First-principles data

Q: What does DFT-PBE give for substitutional S on the Br site in LiBr (lithium bromide) [I4/mmm] (+2% (001) epitaxial strain, dopant fraction 1/16)?
A: The substitution energy is 2.74 eV.

Q: What does MACE-MPA-0 (machine-learned potential) give for Se substituting for S (site 2 of 2) in Ca2HfZrS6 [R3] (1 in 18)?
A: The substitution energy is 0.29 eV.

Task: estimate the DFT (LDA) result for substitutional F on the O site (6-fold site) in A-type lanthanum oxide (+1% (0001) epitaxial strain, dopant fraction 1/18) (remark: doubtful: it includes the strain energy of another functional's geometry).
Answer: substitution energy 0.53 eV

Task: estimate the PBE+D3(BJ) result for substitutional Zn on the Ga site in gallium aluminum arsenide Ga2AlAs3 [Cm] (substituted fraction x = 1/10) (remark: doubtful: it includes the strain energy of another functional's geometry).
Answer: substitution energy 0.77 eV

Q: What does DFT-PBEsol give for substitutional Pb on the In site (next to 4 Sb) in In3Ga3P2Sb4 [P2] (substituted fraction x = 1/6) (remark: doubtful: it includes the strain energy of another functional's geometry)?
A: The substitution energy is 0.73 eV.

Q: What does DFT (LDA) give for substitutional Mo on the Nb site in NbWS3Se [P3m1] (substituted fraction x = 1/4) (remark: doubtful: it includes the strain energy of another functional's geometry)?
A: The substitution energy is 0.39 eV.

Q: What does DFT-r2SCAN give for Bi substituting for Se (site 2 of 3) in Nb2W2S5Se3 [P3m1] (1 in 9) (remark: doubtful: it includes the strain energy of another functional's geometry)?
A: The substitution energy is 1.85 eV.

Task: estimate the PET-OMat-S (machine-learned potential) result for Sn substituting for As (next to 3 Ga and 1 In) in InGa2Al2As5 [Cm] (1 in 15).
Answer: substitution energy 1.17 eV

Q: What does DFT-r2SCAN give for substitutional As on the Si site (site 2 of 2) in Ge5Si [P3m1] (substituted fraction x = 1/6)?
A: The substitution energy is 0.49 eV.

Q: What does r2SCAN+SOC give for substitutional As on the Se site in HfSnS3Se [P3m1] (substituted fraction x = 1/4) (remark: doubtful: it includes the strain energy of another functional's geometry)?
A: The substitution energy is 2.40 eV.

Q: What does DFT-PBEsol give for Mn substituting for Co in fluorite-type CoSi2 [Fm-3m] (1 in 8)?
A: The substitution energy is 1.35 eV.

Task: estimate the DFT (LDA) result for substitutional Pb on the Ge site in calcium palladium germanide CaPd2Ge2 [I4/mmm] (substituted fraction x = 1/10) (remark: doubtful: it includes the strain energy of another functional's geometry).
Answer: substitution energy 0.98 eV

Q: What does DFT-PBE give for substitutional Fe on the Si site (site 4 of 4) in TiSiC2 [P3m1] (substituted fraction x = 1/12) (remark: doubtful)?
A: The substitution energy is 2.82 eV.

Q: What does DFT (LDA) give for substitutional Si on the As site in icosahedral boron arsenide (B6As) (substituted fraction x = 1/4) (remark: doubtful: it includes the strain energy of another functional's geometry)?
A: The substitution energy is 1.66 eV.

Q: What does DFT-r2SCAN give for substitutional Mn on the Sc site (site 1 of 2) in scandium lead tin oxide Sc2PbSnO6 [R3] (substituted fraction x = 1/6) (remark: doubtful: it includes the strain energy of another functional's geometry)?
A: The substitution energy is 5.24 eV.

Task: estimate the TPSS result for Hg substituting for Al in InAlN2 [I-42d] (1 in 10) (remark: doubtful: it includes the strain energy of another functional's geometry).
Answer: substitution energy 7.05 eV